Simulation summary

β-CdP2 [P43212] / r2SCAN meta-GGA / longitudinal piezoelectric e constant maximised over direction: 0.00 C/m² / largest longitudinal piezoelectric charge coefficient: 0.0 pC/N / largest shear piezoelectric modulus d: 0.2 pC/N / hydrostatic piezoelectric strain coefficient (magnitude): 0.0 pC/N / longitudinal piezoelectric g constant maximised over direction: 0.0 mV m/N / largest squared thickness coupling factor: 0.0 %